DFT results

PET-OMat-S (machine-learned potential) predicts that ZnHfO3 [R-3, rhombohedral] has an elastic constant C44 of 17.64 GPa, a Poisson's ratio (Hill average) of 0.410, a longitudinal speed of sound in a polycrystal of 4.845 km/s, a transverse speed of sound in a polycrystal of 1.892 km/s and an elastic Debye temperature of 280.0 K.